Calculated properties

With r2SCAN+rVV10, we obtain for a free-standing (-111) film of 8 cation layers cut from monoclinic (P21/c) ZrO2 (in-plane lattice relaxed, with areas as cut, bare) (remark: the same calculation in HSE06 missed its lab check; the k-mesh can miss a band edge) an ionisation energy (from the bulk band edge, mean of both faces) of 7.17 eV.